Computed values

- clean Cu(100), ordered monolayer of the amine C4H11N (R-NH2 → RNH2*, R = butyl): BEEF-vdW on rev-vdW-DF2 geometries (remark: not checked against measurements; a small difference, which magnifies errors; at one density or more, not every molecule is bonded to the surface) incremental reaction energy per added molecule (3.94 → 4.51 nm⁻², negative if exothermic) -1.6 eV, incremental reaction energy per added molecule (4.51 → 5.26 nm⁻², negative if exothermic) 0.9 eV
- clean Co(0001), ordered monolayer of the carboxylic acid C7H6O2 (R-COOH → RCOO* + ½ H2, R = phenyl): BEEF-vdW on rev-vdW-DF2 geometries (remark: not checked against measurements; a small difference, which magnifies errors) incremental reaction energy per added molecule (3.17 → 3.81 nm⁻², negative if exothermic) -1.4 eV, incremental reaction energy per added molecule (3.81 → 4.76 nm⁻², negative if exothermic) -1.1 eV
- amorphous SiO2 with 4.1 OH per nm², inhibitor layer of pivalic acid (bound by tBuCOOH + OH* → C5H9O2* + H2O), 1.45 nm² cell: rev-vdW-DF2//r2SCAN+rVV10 (remark: r2SCAN+rVV10 missed its lab check on layers' densities and losses; one patch of a glass that a learned potential made; the slab has a lower form) differential reaction energy per molecule between coverages of 0 and 0.7 nm⁻² -0.27 eV, differential reaction energy per molecule between coverages of 0.7 and 1.4 nm⁻² -0.06 eV, differential reaction energy per molecule between coverages of 1.4 and 2.1 nm⁻² 0.13 eV, differential reaction energy per molecule between coverages of 2.1 and 2.8 nm⁻² 0.20 eV, differential reaction energy per molecule between coverages of 2.8 and 3.4 nm⁻² 1.39 eV
- clean Cu$_2$O(111), ordered monolayer of the phosphonic acid C12H11O3P (R-PO(OH)2 → RPO3H* + H*, R = biphenyl-4-yl, H* on a surface anion): optB88-vdW on rev-vdW-DF2 geometries (remark: not checked against measurements; a non-stoichiometric surface may be more stable; a small difference, which magnifies errors; at one density or more, not every molecule is bonded to the surface; at one density or more, protons moved, so the layer isn't quite the equation's product; at one density or more, includes a rearrangement of the surface) incremental reaction energy per added molecule (3.23 → 4.84 nm⁻², negative if exothermic) -2.4 eV
- pristine (101) face of TiO$_2$ in the anatase structure, ordered monolayer of the sulfonic acid C6H6O3S (R-SO3H → RSO3* + H*, R = phenyl, H* on a surface anion): rev-vdW-DF2 (remark: not checked against measurements; a small difference, which magnifies errors) incremental reaction energy per added molecule (2.58 → 3.45 nm⁻², negative if exothermic) -1.8 eV, incremental reaction energy per added molecule (3.45 → 5.17 nm⁻², negative if exothermic) -0.4 eV
- pristine TiN(100), inhibitor layer of acetic acid (bound by AcOH → C2H3O2* + ½ H2), surface cell area 1.78 nm²: optB88-vdW//r2SCAN+rVV10 (remark: r2SCAN+rVV10 missed its lab check on layers' densities and losses) differential reaction energy per molecule between coverages of 3.9 and 4.5 nm⁻² -2.48 eV, differential reaction energy per molecule between coverages of 4.5 and 5 nm⁻² -2.50 eV, differential reaction energy per molecule between coverages of 5 and 5.6 nm⁻² -2.49 eV, differential reaction energy per molecule between coverages of 5.6 and 6.2 nm⁻² 0.41 eV
- clean Ru(0001), ordered monolayer of the phosphonic acid C2H7O3P (R-PO(OH)2 → RPO3H* + ½ H2, R = ethyl): rev-vdW-DF2 (remark: not checked against measurements; a small difference, which magnifies errors) incremental reaction energy per added molecule (3.17 → 3.97 nm⁻², negative if exothermic) -2.2 eV, incremental reaction energy per added molecule (3.97 → 4.54 nm⁻², negative if exothermic) -2.6 eV
- clean W(110), inhibitor layer of trimethoxy(propyl)silane (bound by Si(nPr)(OMe)3 → SiC5H13O2* + CH2O* + ½ H2), surface cell area 1.48 nm²: optB88-vdW//r2SCAN+rVV10 (remark: r2SCAN+rVV10 missed its lab check on layers' densities and losses; its electronic state is in doubt) differential reaction energy per molecule between coverages of 1.3 and 2 nm⁻² -1.05 eV, differential reaction energy per molecule between coverages of 2 and 2.7 nm⁻² 0.98 eV
- clean Mo(110), inhibitor layer of acetylacetone (enol) (bound by Hacac → C5H7O2* + ½ H2), surface cell area 1.54 nm²: RPBE//r2SCAN+rVV10 (remark: r2SCAN+rVV10 missed its lab check on layers' densities and losses; this form may be reached only by further steps) differential reaction energy per molecule between coverages of 0 and 0.7 nm⁻² -1.15 eV, differential reaction energy per molecule between coverages of 0.7 and 1.3 nm⁻² -1.10 eV, differential reaction energy per molecule between coverages of 1.3 and 2 nm⁻² -0.92 eV, differential reaction energy per molecule between coverages of 2 and 2.6 nm⁻² 0.03 eV, differential reaction energy per molecule between coverages of 2.6 and 3.3 nm⁻² 1.23 eV, differential reaction energy per molecule between coverages of 3.3 and 3.9 nm⁻² 1.95 eV
- a-HfO$_2$ slab with 6.7 surface OH per nm², inhibitor layer of chlorotrimethylsilane (bound by SiMe3Cl + H* → SiC3H9* + HCl), surface cell area 1.19 nm²: HSE06-D3(BJ)//r2SCAN+rVV10 (remark: r2SCAN+rVV10 missed its lab check on layers' densities and losses; one patch of a glass that a learned potential made) differential reaction energy per molecule between coverages of 0 and 0.8 nm⁻² -0.42 eV, differential reaction energy per molecule between coverages of 0.8 and 1.7 nm⁻² -0.44 eV, differential reaction energy per molecule between coverages of 1.7 and 2.5 nm⁻² -0.15 eV, differential reaction energy per molecule between coverages of 2.5 and 3.3 nm⁻² 0.14 eV
- hydroxylated monoclinic ZrO2(-111), with 4.5 bridging OH per nm², inhibitor layer of ethanol (bound by EtOH + OH* → C2H5O* + H2O), 1.33 nm² cell: optB88-vdW//r2SCAN+rVV10 (remark: r2SCAN+rVV10 missed its lab check on layers' densities and losses) differential reaction energy per molecule between coverages of 0 and 0.8 nm⁻² -0.24 eV, differential reaction energy per molecule between coverages of 0.8 and 1.5 nm⁻² -0.24 eV, differential reaction energy per molecule between coverages of 1.5 and 2.3 nm⁻² -0.26 eV, differential reaction energy per molecule between coverages of 2.3 and 3 nm⁻² -0.27 eV, differential reaction energy per molecule between coverages of 3 and 3.8 nm⁻² -0.27 eV, differential reaction energy per molecule between coverages of 3.8 and 4.5 nm⁻² -0.21 eV
- clean Pt(111), inhibitor layer of butylphosphonic acid (bound by BuPO3H2 → PC4H10O3* + ½ H2), surface cell area 1.67 nm²: RPBE//r2SCAN+rVV10 (remark: r2SCAN+rVV10 missed its lab check on layers' densities and losses; the full layer is bonded otherwise than a lone molecule) differential reaction energy per molecule between coverages of 4.2 and 4.8 nm⁻² 1.75 eV, differential reaction energy per molecule between coverages of 4.8 and 5.4 nm⁻² 4.58 eV
- adsorbate-free α-Al$_2$O$_3$(0001), ordered monolayer of the sulfonic acid C12H26O3S (R-SO3H → RSO3* + H*, R = dodecyl, H* on a surface anion): BEEF-vdW on rev-vdW-DF2 geometries (remark: not checked against measurements; a small difference, which magnifies errors) incremental reaction energy per added molecule (2.56 → 3.41 nm⁻², negative if exothermic) -3.9 eV, incremental reaction energy per added molecule (3.41 → 5.11 nm⁻², negative if exothermic) -0.4 eV
- bare (001) face of TiSi$_2$ in the C54 structure (Strukturbericht notation), inhibitor layer of acetylacetone (enol) (bound by Hacac → C5H7O2* + H*), surface cell area 1.57 nm²: optB88-vdW//r2SCAN+rVV10 (remark: r2SCAN+rVV10 missed its lab check on layers' densities and losses; the slab has a lower form) differential reaction energy per molecule between coverages of 0 and 0.6 nm⁻² -3.05 eV, differential reaction energy per molecule between coverages of 0.6 and 1.3 nm⁻² -3.05 eV, differential reaction energy per molecule between coverages of 1.3 and 1.9 nm⁻² -2.86 eV, differential reaction energy per molecule between coverages of 1.9 and 2.6 nm⁻² -2.93 eV, differential reaction energy per molecule between coverages of 2.6 and 3.2 nm⁻² 0.01 eV
- Si(100)-2×1 fully covered by H–Si–Si–OH dimers with the same orientation along the row, inhibitor layer of (dimethylamino)trimethylsilane (bound by SiMe3(NMe2) + H* → SiC3H9* + C2H7N), surface cell area 1.18 nm²: HSE06-D3(BJ)//r2SCAN+rVV10 (remark: r2SCAN+rVV10 missed its lab check on layers' densities and losses) differential reaction energy per molecule between coverages of 0 and 0.8 nm⁻² -1.03 eV, differential reaction energy per molecule between coverages of 0.8 and 1.7 nm⁻² -1.10 eV, differential reaction energy per molecule between coverages of 1.7 and 2.5 nm⁻² -0.87 eV, differential reaction energy per molecule between coverages of 2.5 and 3.4 nm⁻² -0.97 eV
- a-Ta$_2$O$_5$ slab with 4.7 surface OH per nm², inhibitor layer of trimethoxy(propyl)silane (bound by Si(nPr)(OMe)3 + H* → SiC5H13O2* + CH4O), surface cell area 1.27 nm²: optB88-vdW//r2SCAN+rVV10 (remark: r2SCAN+rVV10 missed its lab check on layers' densities and losses; one patch of a glass that a learned potential made; the slab has a lower form) differential reaction energy per molecule between coverages of 0 and 0.8 nm⁻² -1.46 eV, differential reaction energy per molecule between coverages of 0.8 and 1.6 nm⁻² -1.14 eV, differential reaction energy per molecule between coverages of 1.6 and 2.4 nm⁻² -0.86 eV
- clean Ir(111), ordered monolayer of the thiol C18H38S (R-SH → RS* + ½ H2, R = octadecyl): BEEF-vdW on rev-vdW-DF2 geometries (remark: not checked against measurements; a thicker slab probably binds a little more strongly; a small difference, which magnifies errors) incremental reaction energy per added molecule (3.93 → 4.49 nm⁻², negative if exothermic) -1.5 eV, incremental reaction energy per added molecule (4.49 → 5.24 nm⁻², negative if exothermic) -3.1 eV